First-principles data

Calculations on the (010) monoclinic ordered LiTe0.5S1.5 surface in P21/c, #14 (film 5.7 angstroms in thickness) with r2SCAN (remark: doubtful: it includes the strain energy of another functional's geometry) yield a surface energy of 0.49 J m⁻². With r2SCAN+D4, we obtain for a neutral vacancy on the Cu sublattice (V_Cu) in orthorhombic CuBSSe in I212121, #24 (32 atoms per supercell, pure elements as reference) a defect formation enthalpy ΔHf of 0.44 eV.